the 12-formula-unit anatase TiO₂ cell containing 1 Mg_Ti and 1 oxygen vacancy (V_O) (most stable of the configurations tested, unstressed, P1 space group, axes in the ideal anatase setting with a ≤ b) was studied in PBEsol on r²SCAN+rVV10 geometries (remark: this method missed its lab check), where its ε∞ along a equals 6.18, its high-frequency dielectric constant along b equals 5.75 and its electronic (ion-clamped) permittivity along c equals 5.68.

SrTiO₃ (perovskite) (C2/m phase, (110) film, biaxial strain of -1%, a ≤ b in pseudocubic notation) was studied in DFT-LDA (remark: the same calculation in PBEsol on the r2SCAN+rVV10 structure missed its lab check), where its ε∞ along a equals 6.36, its high-frequency dielectric constant along b equals 6.36 and its electronic (ion-clamped) permittivity along c equals 6.33.

the 16-formula-unit anatase TiO₂ cell containing 2 Al_Ti and 1 oxygen vacancy (V_O) (lowest-energy arrangement identified, zero stress, space group P2/m, ideal anatase cell setting with a ≤ b) was studied in DFT-LDA (remark: the same calculation in PBEsol on the r2SCAN+rVV10 structure missed its lab check; its symmetry isn't settled), where its ε∞ along a equals 6.14, its high-frequency dielectric constant along b equals 5.95 and its electronic (ion-clamped) permittivity along c equals 5.72.

Within GGA-PBEsol, a SrTiO₃-based perovskite alloy with 1 Al on the Ti sublattice and 1 F on the O sublattice per 4 formula units (zero-stress geometry in P4, lowest-energy atomic arrangement found, axes chosen so that apc ≤ bpc ≤ cpc) (remark: the same calculation in PBEsol on the r2SCAN+rVV10 structure missed its lab check) is found to have an ε∞ along a of 5.34, a high-frequency dielectric constant along b of 5.34 and an electronic (ion-clamped) permittivity along c of 5.07.